First-principles data

With HISS, we obtain for intermetallic V₃CoNi₂(110) in P4/mmm (8.9 Å thin film) a calculated band gap of 0.00 eV.
Calculations on a (010)-oriented surface of calcium scandium hafnium arsenide (Ca₃Sc₂HfAs₆) in C2/m (11.8 Å thin film) with r2SCAN yield a mean distance to the nearest neighbour of 2.690 Å, a distance between the film's outermost nuclei of 10.60 Å and a shortest distance between two atoms of 2.568 Å.
With r2SCAN, we obtain for intermetallic RuWPt₄Al₈ in C2/m a density of 9.890 g/cm³, a mean distance to the nearest neighbour of 2.531 Å, a lattice constant a of 13.94 Å, a lattice constant b of 4.230 Å, a lattice constant c of 7.403 Å and a β of the conventional cell of 99.78 °.
With PBEsol, we obtain for a neutral Rh antisite on the Au site (Rh_Au) (next to 5 Au and 5 Hf) in intermetallic Hf₂RhAu₃ in P4mm (relative to the pure elements, supercell of 24 atoms) (remark: doubtful) a defect formation energy of -0.52 eV.
With SCAN, we obtain for WV₂Si₃Ge₃ in C2 a density of states within about 0.4 eV of the Fermi level of 0.420 states/eV per atom.
Calculations on Sn-site Pb (Pb_Sn) (7-fold site) in intermetallic Pt₃Sn₄ in R3̄m (dopant: Pb, 6.25%) with BEEF-vdW yield a density of states within about 0.4 eV of the Fermi level of 0.372 states/eV per atom.
Calculations on intermetallic Ti₈In(100) in I4/mmm (8.9 Å thin film) with PBEsol yield a density of states within about 0.2 eV of the Fermi level of 1.657 states/eV per atom.
With r2SCAN, we obtain for intermetallic CrPt₄ in I4/m a transverse speed of sound in a polycrystal of 1.961 km/s and an elastic Debye temperature of 266.4 K.
Calculations on HgCu₂SiS₂TeSe in P1 with r2SCAN-L (remark: doubtful: it includes the strain energy of another functional's geometry) yield an energy of mixing from Cu2HgSiS2Se2 and Cu2HgSiS2Te2 in the C2 structure of 3.966 meV/atom.
Calculations on Ti-site Se (Se_Ti) in cubic TiSrO₃ in Pm3̄m (substituted fraction x = 1/8) with TASK (remark: doubtful: the cell's symmetry or starting geometry may have kept it from a lower structure) yield a calculated widest gap near the Fermi level of 0.992 eV and a calculated gap between filled and empty levels of 0.992 eV. When undoped TiSrO3 (Pm-3m) is measured, the band gap is 3.2 eV (bulk).
With HSE06+D3(BJ), we obtain for Bi₃Sb₅O₄S₈ in Imm2 (remark: doubtful: it includes the strain energy of another functional's geometry) an energy of mixing from Bi2OS2 and Sb2OS2 in the P4/nmm structure of -12.45 meV/atom.
Calculations on intermetallic CaZn₄Al₂ in I4/mmm with MACE-MPA-0 (machine-learned potential) yield a bulk modulus of 54 GPa.
With r2SCAN+D3(BJ), we obtain for Te-site Bi (Bi_Te) (site 1 of 3) in Ca₆SeTe₅ in C2/m (substituted fraction x = 1/20) a net spin moment of the cell of 1 μB and a largest spin moment on one atom of 0.453 μB.
With HSE06, we obtain for intermetallic TiW₂(001) in I4/mmm (14.2 Å thin film) (remark: doubtful: it includes the strain energy of another functional's geometry) a surface energy of 4.72 J/m2.
Calculations on intermetallic Hf₄PdCu in Cmmm with PBEsol yield a density of states within about 0.4 eV of the Fermi level of 0.623 states/eV per atom.
Calculations on As substituting for Sb (site 4 of 4) in InGa5Sb6 in R3 (1 in 24) with LDA (remark: doubtful: it includes the strain energy of another functional's geometry) yield a substitution energy of -0.09 eV.
Calculations on Se-site As (As_Se) (site 3 of 4) in RbSb₂Se₄ in P1̄ (substituted fraction x = 1/24) with vdW-DF-cx (remark: doubtful: it includes the strain energy of another functional's geometry) yield a substitution energy of 1.49 eV.
Calculations on W substituting for Nb in NbO in Pm-3m (4.17% W) with LDA yield a density of states within about 0.4 eV of the Fermi level of 0.460 states/eV per atom.
With HISS, we obtain for a (112̄0)-oriented surface of calcium bismuth oxide (CaBi₂O₆) in P3̄1m (5.5 Å thin film) a calculated band gap of 3.19 eV.
With rev-vdW-DF2, we obtain for a neutral Bi antisite on the Te site (Bi_Te) in Bi₂Sr₃S₄Te₂ in R3̄m (relative to the pure elements, supercell of 33 atoms) (remark: doubtful: it includes the strain energy of another functional's geometry) a defect formation energy of 1.27 eV.
With r2SCAN, we obtain for a neutral vacancy on the Hf sublattice (V_Hf) (site 1 of 3) in hafnium zirconium nitride (Hf₅ZrN₅) in C2/m (44-atom simulation cell) a density of states within about 0.4 eV of the Fermi level of 0.307 states/eV per atom.
With r2SCAN+rVV10, we obtain for a sheet of SnPtO4 in C2/m (1 layer) an electron affinity of 5.17 eV.
With HSE06, we obtain for a neutral vacancy on the vanadium sublattice (v_V) in vanadium tantalum niobium carbide (VTa₂NbC₄) in R3m (32-atom simulation cell) a density of states within about 0.4 eV of the Fermi level of 0.274 states/eV per atom.
With r2SCAN+SOC, we obtain for a neutral vacancy on the Sb sublattice (V_Sb) in titanium aluminum antimonide (Ti₁₀Al₃Sb₃) in P6̄2m (32-atom simulation cell) a density of states within about 0.4 eV of the Fermi level of 0.924 states/eV per atom.